DFT results

Crystal & Case & Functional & Remark & Result \\
\hline
C in place of one Ti atom 4.2 Å below the TiN(100) surface & C relaxes off the site & r2SCAN+rVV10 on rescaled rev-vdW-DF2 geometries & the same calculation in rev-vdW-DF2 missed its lab check on pure metals; run without spin, though it may be magnetic & reaction energy for C substitution on the Ti site, consuming CH$_4$(g) and producing 2 H$_2$(g) and Ti(s) 8.94 eV \\
rock-salt MgO with 2 Be for Mg in 16 formula units & one quasi-random cell, (001) film at +2% biaxial strain, space group P1 & LDA & not checked against measurements & total-energy difference (strained minus stress-free cell) 11.7 meV per formula unit; mean biaxial stress (negative if compressive) 5.0 GPa \\
near-interface regular oxygen atom, a-Al$_2$O$_3$ on a-InGaZnO$_4$ & 1.4 Å into the amorphous Al2O3 from interface 2, total charge +1, reaction: among the atoms of O-H, a step that breaks In-O, In-O, In-O, Zn-O, O-Al, O-H, Al-O and Al-O and forms In-O, In-O, In-O, O-Al, O-Al and O-H & HISS & one path at one site in one model; a more direct path may be much lower; may include a change elsewhere in the stack; not checked against measurements & E$_a$,fwd 2.13 eV \\
m-ZrO$_2$ (010) slab in vacuum (P21/c, 6 cation layers) & each face with 1 O exchanged for NH per 27 Å² & r2SCAN on r2SCAN+rVV10 geometries & not checked against measurements & surface energy γ (mean of both faces, relative to the crystal and free NH3 and H2O at 0 K) 2.11 J/m^2; E$_{rel}$ w.r.t. bulk monoclinic P21/c, NH$_3$(g) and H$_2$O(g) at 0 K 588.4 meV per cation; reaction energy ΔE per replacement of O with NH on the pristine film, consuming NH$_3$ and releasing H$_2$O (negative if favourable) 1.210 eV \\
(2×1)-reconstructed Si$_{0.5}$Ge$_{0.5}$(100) surface with each dimer atom terminated by one hydrogen atom & etch step H(g) → H (on the site's neighbour Si), with none of the surface's bonds parted (the first reaction of H• near the Si-Si back bond of (*Si)2SiH2; once the site has reacted with 1 H2), at a site with one Si that starts bonded to Si at 2.35, Si at 2.36, Si at 2.39 and Ge at 2.41 Å, 1.22 nm² cell & HSE06-D3(BJ)//r2SCAN+rVV10 with a CCSD(T) cluster correction & not checked against measurements; one random arrangement of the alloy & ΔE$_{rxn}$ from isolated reactants to product -0.55 eV \\
F-terminated Si(100)-(2×1) (one F per dimer atom) & recoil ejection of F from the surface, kick 50° from the outward normal at a random open azimuth to the F atom, which has 1 F-Si bond to the surface and is outermost, 1.18 nm² cell at 0 K, one trajectory after a recoil of 9.212 eV & r2SCAN molecular dynamics & - & instantaneous restoring force experienced by F at time 9.76 fs 3.66 eV/Å; instantaneous restoring force experienced by F at time 22.88 fs 1.97 eV/Å; instantaneous restoring force experienced by F at time 44.21 fs -0.31 eV/Å; instantaneous restoring force experienced by F at time 64.37 fs 0.02 eV/Å; instantaneous restoring force experienced by F at time 83.08 fs 0.13 eV/Å \\
B at the Σ9 (221)[1-10] symmetric tilt grain boundary in fcc Rh & interstitial, 2.31 solute atoms per nm² & r2SCAN & - & d$_{min}$(B-Rh) 2.09 angstrom; QTAIM (Bader) atomic charge of the B solute 0.16 e; Δδ$_n$ (normal expansion, relative to clean GB) 0.10 angstrom \\
bare hexagonal La2O3(0001) & - & r2SCAN on r2SCAN+rVV10 geometries & - & ε$_∞$,⊥ (thin-slab center, field along the surface normal) 4.4 \\
reaction cyclo[CH2CH2CH2CH2CH2CH]* → cyclo[CH2CH2CH2CH2CHCH]* + H* on Al-terminated γ-TiAl(110) & - & rev-vdW-DF2 & - & C-H bond length in the transition state (breaking bond) 1.47 angstrom; ν$_{imag}$ of the transition state (magnitude, slab frozen) 1053 cm^-1; net charge on the adsorbate at the saddle point (Bader partitioning) -0.86 e; change in forward activation energy on including zero-point energy -0.17 eV \\
GaEt3 adsorbed on Ru(0001), with a full layer of H in fcc hollows & coverage 0.99 per nm², intact & r2SCAN+rVV10 & - & minimum nonbonded Ga(ads)···H(surf) distance 2.70 angstrom \\
pseudomorphic Hf film on TiN(111), with the next N layer fully replaced by O & 3 ML & r2SCAN+rVV10 & an idealized termination & work function 4.67 eV; minimum interatomic distance between the first monolayer and substrate O 2.30 angstrom; layer-resolved Hirshfeld spin moment per atom of the top layer, absolute value 0.45 Bohr magnetons; surface d-band center vs. E$_F$, top layer 1.79 eV \\
gaseous CHF2CF2⁻ & singlet, anion of: 1,1,2,2-tetrafluoroethyl radical & ωB97X-D3(BJ) & - & lowest Hirshfeld (stockholder) charge at any one fluorine centre -0.22 e; highest net charge on an individual fluorine atom from Hirshfeld population analysis -0.15 e; Hirshfeld charge of the C atom with no attached H -0.29 e; Hirshfeld charge of the CH group 0.02 e \\